First-principles data

Au3Ga2Mg in P-3m1, no. 164 | DFT (r2SCAN) | ΔH_f -0.23 eV/atom